First-principles data

DFT-r2SCAN predicts that LiRuRhGe (F-43m) has a magnetization M of 0.00 μB per atom.

r2SCAN+rVV10 gives Tl2BaTe2 (P-3m1) a magnetization M of 0.00 μB per atom.

r2SCAN+rVV10 predicts that Ba2ZrTe4 (Pbam) has a magnetization M of 0.00 μB per atom.

DFT-r2SCAN predicts that NbMo (Pm-3m) has a magnetization M of 0.00 μB per atom.

DFT-r2SCAN gives WReB (Fmmm) a magnetization M of 0.00 μB per atom.

r2SCAN+rVV10 gives In3SbTe3 (R3m) a magnetization M of 0.00 μB per atom.

r2SCAN+rVV10 predicts that antiperovskite Sr3SnO (Pm-3m) has a magnetization M of 0.00 μB per atom.

r2SCAN+rVV10 gives NaAuSe (I4/mmm) a magnetization M of 0.00 μB per atom.

r2SCAN+rVV10 predicts that KNaZrTe3 (P2_1) has a magnetization M of 0.00 μB per atom.

DFT-r2SCAN gives LiTh3AsO5 (P4/nmm) a magnetization M of 0.00 μB per atom.

DFT-r2SCAN gives ThMn2Si2 (I4/mmm) a magnetization M of 0.00 μB per atom.

DFT-r2SCAN predicts that bismuth thioiodide (BiSI) (Pmmn) has a magnetization M of 0.00 μB per atom.

r2SCAN+rVV10 gives K10Na9Cl19 (C2/m) a magnetization M of 0.00 μB per atom.

DFT-r2SCAN gives TlNi2S2 (I4/mmm) a magnetization M of 0.00 μB per atom.

rev-vdW-DF2 predicts that BiRhTe (P2_13) has a magnetization M of 0.00 μB per atom.

DFT-r2SCAN predicts that marcasite-type iron diselenide has a magnetization M of 0.00 μB per atom.

DFT-HSE06 predicts that elpasolite Cs2LiLuCl6 has a magnetization M of 0.00 μB per atom.

DFT-r2SCAN predicts that TmTl9 (Cmmm) (remark: 4f moments left out) has a magnetization M of 0.00 μB per atom.

HSE06+D3 gives Rb2(NO2)Cl (Pmc2_1) a magnetization M of 0.00 μB per atom.

r2SCAN+rVV10 predicts that CsI3Br3 (P1) has a magnetization M of 0.00 μB per atom.

DFT-PBEsol predicts that BaAl2Si2O8 (P-3c1) has a magnetization M of 0.00 μB per atom.

r2SCAN+rVV10 predicts that PbHg2S2Br2 (I212121) has a magnetization M of 0.00 μB per atom.

DFT-r2SCAN predicts that RbLi2Re3O12 (R-3) has a magnetization M of 0.00 μB per atom.

DFT-r2SCAN gives LiZn2 (P6/mmm) a magnetization M of 0.00 μB per atom.